Simulation summary

Task: estimate the HSE06 result for Ni on Mg's site in MgO [Fm-3m].
Answer: distance from the Ni atom to its nearest neighbour, O (charge -1) 2.16 Å and displacement of the Ni atom from the lattice site (charge -1) 0.00 Å

Task: estimate the HSE06 result for Ni in an interstitial position in beta-gallium sesquioxide [C2/m].
Answer: distance from the Ni atom to its nearest neighbour, O (charge +4) 1.82 Å, distance from the Ni atom to its nearest neighbour, O (charge +3) 1.82 Å, distance from the Ni atom to its nearest neighbour, O (charge +2) 1.91 Å, distance from the Ni atom to its nearest neighbour, O (charge +1) 1.83 Å and distance from the Ni atom to its nearest neighbour, O (charge 0) 1.80 Å

Task: estimate the HSE06 result for interstitial Ni in bixbyite In2O3 [Ia-3] (remark: this charge state isn't settled).
Answer: distance from the Ni atom to its nearest neighbour, O (charge +3) 1.89 Å and distance from the Ni atom to its nearest neighbour, O (charge +2) 2.08 Å

Q: What does DD-RSH-CAM give for a substitutional Ni impurity at the Li site in ferroelectric lithium metaniobate [R3c]?
A: The distance from the Ni atom to its nearest neighbour, O (charge 0) is 2.07 Å, the displacement of the Ni atom from the lattice site (charge 0) is 0.16 Å, the distance from the Ni atom to its nearest neighbour, O (charge -1) is 2.02 Å and the displacement of the Ni atom from the lattice site (charge -1) is 0.17 Å.